AgZnGaTe3 [Cm, monoclinic], p-type carriers; r²SCAN + SOC (remark: The undoped crystal's own electrons and holes change the coefficient by 10 μV/K or more up to 10¹⁸ per cm³ at 600 K and up to 10¹⁹ at 900 K, and the second set's often at heavier doping and lower temperature too. Those values, of which some even have their sign reversed, hang on the gap, and on giving electrons and holes the same relaxation time. r2SCAN usually makes a gap too narrow. HSE06 gives these bands a gap of 0.83 eV); maximum S²σ/τ at 300 K: 8.2 ×10¹⁰ W/(m K² s); maximum S²σ/τ at 600 K: 19 ×10¹⁰ W/(m K² s); maximum S²σ/τ at 900 K: 29 ×10¹⁰ W/(m K² s)